First-principles data

InNbZr2 (P4/mmm, no. 123) was studied in GGA-PBEsol, where its resistivity times mean free path, ρλ (in the basal plane) equals 8.617 10⁻¹⁶ Ω m², its Poisson's ratio (Hill average) equals 0.324, its longitudinal speed of sound in a polycrystal equals 4.730 km/s, its transverse speed of sound in a polycrystal equals 2.412 km/s and its elastic Debye temperature equals 293.6 K.